Calculated properties

Task: estimate the r²SCAN result for InS (Pnnm).
Answer: density 4.91 g/cm³, energy above competing phases -37 meV/atom and cohesive energy 3.38 eV/atom
In experiments on it, the density is 5.18 g/cm³.

Q: What does r²SCAN give for Ba3MgSi2O8 (P-3m1)?
A: The density is 5.18 g/cm³ and the cohesive energy is 6.07 eV/atom.

Task: estimate the r²SCAN result for Na4SnS4 (P-42_1c).
Answer: density 2.64 g/cm³, energy above competing phases -32 meV/atom and cohesive energy 3.30 eV/atom
In experiments on it, the density is 2.64 g/cm³ (tetragonal, directly measured).

Q: What does r²SCAN give for YRh4Ge6 (I-42m)?
A: The density is 8.10 g/cm³, the energy above competing phases is 33 meV/atom, the cohesive energy is 5.07 eV/atom and the states at Fermi level is 0.30 per eV per atom.

Task: estimate the r²SCAN result for Ti6InSb (Amm2).
Answer: density 6.05 g/cm³, energy above competing phases 4 meV/atom, cohesive energy 4.45 eV/atom and states at Fermi level 0.59 per eV per atom

Q: What does r²SCAN give for V3C (P6_322)?
A: The density is 5.86 g/cm³, the energy above competing phases is 111 meV/atom, the cohesive energy is 5.73 eV/atom and the states at Fermi level is 0.76 per eV per atom.

Q: What does r2SCAN+rVV10 give for ZnPdTeO6 (P-31c)?
A: The density is 6.62 g/cm³, the energy above competing phases is -7 meV/atom and the cohesive energy is 3.92 eV/atom.

Task: estimate the r2SCAN+rVV10 result for BaCdS2 (Pnma).
Answer: density 4.95 g/cm³, energy above competing phases 13 meV/atom and cohesive energy 4.05 eV/atom

Task: estimate the r²SCAN result for TaFeP (Pnma).
Answer: density 11.92 g/cm³, energy above competing phases -47 meV/atom, cohesive energy 6.07 eV/atom and states at Fermi level 0.23 per eV per atom

Q: What does r²SCAN give for K5AgI4 (I4/mmm)?
A: The density is 3.05 g/cm³, the energy above competing phases is 50 meV/atom and the cohesive energy is 2.53 eV/atom.

Task: estimate the r²SCAN result for ordered BeSiAs1.5P0.5 (C2).
Answer: density 3.73 g/cm³, energy above competing phases 5 meV/atom and cohesive energy 3.94 eV/atom

Q: What does r²SCAN give for Ti2TaSi2 (P4/mbm)?
A: The density is 7.27 g/cm³, the energy above competing phases is -6 meV/atom, the cohesive energy is 6.12 eV/atom and the states at Fermi level is 0.41 per eV per atom.